1. cubic magnesium cadmium sulfide (Mg₃CdS₄) (P-43m, No. 215): rSCAN V/N 23 Å³ per atom
2. trigonal strontium magnesium hydride (SrMg₂H₆) (P-31m, No. 162), (11-20) plane strained biaxially by -2.25%: HISS V/N 13 Å³ per atom
3. tetragonal AsTe₃ (P4/mmm, No. 123): LDA V/N 28 Å³ per atom
4. tetragonal intermetallic TaIrGa₅ (P4/mmm, No. 123): LDA V/N 16 Å³ per atom